Calculated properties

We ran r2SCAN+rVV10 on a Cl atom (bonded to W; one of 2 alike) of intact adsorbed WCl5 on (0001) face of ruthenium with 25% of its hcp hollows filled by oxygen in a 2×2 superstructure (coverage 0.99 × 10¹⁴ cm⁻²) and found that its bond length Cl-W is 2.32 Å and its height above the adsorbate-free surface's top heavy atom is 2.7 Å.